First-principles data

Task: estimate the HSE06 hybrid DFT result for a Pb_Sb center in Ti6CSb in R-3, #148 (substituted fraction x = 1/4).
Answer: energy of substitution 1.3 eV

Q: What does r2SCAN+SOC give for a Si_Al center in Rh3CuAl2 in P4/mmm, #123 (substituted fraction x = 1/8) (remark: doubtful: it includes the strain energy of another functional's geometry)?
A: The energy of substitution is 0.2 eV.

Task: estimate the HSE06 hybrid DFT result for CaTlBr3 in P21/m, #11.
Answer: electron effective mass 0.59 m_0

Task: estimate the DFT (PBEsol) result for the (11-20) facet of Zr3C2 in R-3m, #166 (thickness t = 8.3 Å).
Answer: surface energy σ 2.7 J/m²

Task: estimate the r2SCAN meta-GGA result for a (0001) slab of NbRu3 (about 9 Å thick, with cobalt in place of the outermost ruthenium).
Answer: electron spin polarization in an energy window around E_F -15.82 % and largest atomic spin magnetic moment 1.860 μ_B

Task: estimate the r2SCAN meta-GGA result for an Al_Zn center in Mg3Y3AgCuZn in P3, #143 (substituted fraction x = 1/6).
Answer: energy of substitution -0.2 eV

Task: estimate the r2SCAN+SOC result for In2AlBSb4 in P1.
Answer: DOS within ~0.4 eV of E_F 0.073 states/eV per atom

Q: What does DFT (PBEsol) give for a Pd_Sc^0 center in Sc2Pd8Te in P4/mmm, #123 (33-atom supercell)?
A: The DOS within ~0.4 eV of E_F is 0.476 states/eV per atom.

Q: What does r2SCAN meta-GGA give for a Co_Ti center in TiGaF6 in R-3, #148 (substituted fraction x = 1/4) (remark: doubtful: the run may have ended in a false, metastable or unconverged electronic or spin state)?
A: The energy of substitution is 3.6 eV.

Q: What does r2SCAN meta-GGA give for the (11-20) facet of Rh2CoAl in P3m1, #156 (thickness t = 5.4 Å)?
A: The work function is 4.5 eV.

Q: What does r2SCAN meta-GGA give for the (010) facet of MnFeB2 in Amm2, #38 (thickness t = 7.2 Å)?
A: The surface energy σ is 3.3 J/m².

Task: estimate the HSE06 hybrid DFT result for the (100) facet of In5Al in Cmmm, #65 (thickness t = 10.1 Å) (remark: doubtful: it includes the strain energy of another functional's geometry).
Answer: surface energy σ 0.3 J/m²

Task: estimate the mTASK result for the (100) facet of IrCu in C2/m, #12 (thickness t = 10.7 Å).
Answer: work function 4.7 eV

Q: What does DFT-LDA give for the (101) facet of YAu4Sn in P4/mmm, #123 (thickness t = 13.5 Å)?
A: The theoretical E_g is 0.0 eV.

Q: What does r2SCAN meta-GGA give for the (100) facet of trirutile Ta2VO6 (thickness t = 9.5 Å) (remark: not the ground state)?
A: The largest atomic spin magnetic moment is 2.237 μ_B.

Task: estimate the DFT-LDA result for SrAuCuSi2 in I-4m2, #119.
Answer: DOS within ~0.4 eV of E_F 0.318 states/eV per atom